Nb5Sn in Cmmm, no. 65 by HSE06 (remark: doubtful: it includes the strain energy of another functional's geometry) → formation enthalpy -0.17 eV/atom
MgAgF4 in P21/c, no. 14, (001) face, 5.4 Å slab by HSE06 → E_vac − EF 7.35 eV
Y2Pd6P3 in P31m, neutral P-on-Pd antisite (10-fold site), 33-atom cell by PBEsol → mean density of states in a window of roughly ±0.4 eV centred on EF 0.416 states/eV per atom
HfSn2Se6 in R-3, no. 148, ultrathin sheet, 2-layer slab by r2SCAN+D3(BJ) → calculated smallest valence-to-conduction band gap at the same k-point 0.840 eV